Formula, System, Method, Remark, Result
Nb at the Mo(110)/Ti(0001) coincidence interface, "one solute atom per 1.05 nm², with Ti strained 1.4% and -0.6% to fit a 15:14 surface-cell match at 0.4° rotation", DFT (PBEsol), "the same calculation in r2SCAN missed its lab check; an idealized interface, with no sites tried inside the Ti; the partner has distorted; may depend strongly on the coverage", "Rice-Wang strengthening energy per solute atom (positive = strengthening, negative = embrittling), solute remaining on the Ti surface 2.26 eV"
La at the bcc Mo Σ5 (210)[001] symmetric tilt GB, solute concentration at the boundary of 1 atom/0.89 nm², DFT (PBEsol), only its sign in r2SCAN was checked against measurements, "Rice-Wang change in work of separation per solute atom, solute left in its as-cleaved position (negative if embrittling) -1.83 eV"
Mo at the coincidence interface between Ru(0001) and bilayer graphene, "solute coverage of one atom per 0.82 nm², surface unit cells matched 13:16, relative rotation 13.9°, -1% and -1% strain on graphene", r2SCAN+rVV10, "the same calculation in r2SCAN missed its lab check; an idealized interface, with no sites tried inside the graphene", "change in ideal cleavage energy per impurity atom with the impurity staying on graphene (Rice–Wang, negative if weakening) 6.23 eV; ΔW_sep per unit area, solute residing on the graphene fracture face 1.22 J/m²"
La at the Cu(111)/Ru(0001) coincidence interface, "one solute atom per 0.72 nm², with Ru strained -2.7% and -2.7% to fit a 13:12 surface-cell match at 16.1° rotation", DFT (PBEsol), "the same calculation in r2SCAN missed its lab check; an idealized interface, with no sites tried inside the Ru; the conductor would break within itself first", "Rice-Wang strengthening energy per solute atom (positive = strengthening, negative = embrittling), solute remaining on the Ru surface -2.91 eV"
Pd at the Σ5 (001) twist grain boundary in fcc Rh, one solute atom per 0.72 nm², RPBE, only its sign in r2SCAN was checked against measurements, "Rice-Wang ΔW_sep per solute, most favorable free-surface site on either side of the fracture (< 0 embrittling) -0.25 eV"
solute Zn at the Σ9 (111)/(1̄1̄5) asymmetric grain boundary ([11̄0] tilt axis) in fcc copper, solute concentration at the boundary of 1 atom/1.00 nm², DFT (r2SCAN), only its sign was checked against measurements, "Rice-Wang ΔW_sep per solute, most favorable free-surface site on either side of the fracture (< 0 embrittling) -0.17 eV; ΔW_sep (solute at its lowest-energy fracture-surface site) -0.03 J/m²"
C at the coincidence interface of Ir(111) with β-Si3N4(0001), "one solute atom per 1.60 nm², matched at 25:3 surface cells, rotated by 30°, Si3N4 strained by 3.2% and 3.2%", RPBE, "the same calculation in r2SCAN missed its lab check; an idealized interface, with no sites tried inside the Si3N4; may include a gain of the host's own; the fracture surfaces are metastable", "Rice-Wang strengthening energy per solute atom (positive = strengthening, negative = embrittling), solute remaining on the Ir surface 0.73 eV"
Ti substituting for Cu at the coincidence interface of Al-terminated θ-CuAl2(001) with O-terminated α-quartz SiO2(0001), "one solute atom per 1.08 nm², matched at 3:5 surface cells, rotated by 15°, SiO2 strained by 3.5% and -0.4%", RPBE, "the same calculation in r2SCAN missed its lab check; an idealized interface, with no sites tried inside the SiO2; the partner has distorted; may depend strongly on the coverage; the conductor would break within itself first; the fracture surfaces are metastable; the bare oxygen-rich face may have a lower form", "free-surface minus interface segregation energy per solute atom (Rice-Wang, negative = embrittling), with the solute on the CuAl₂ fracture surface 0.35 eV"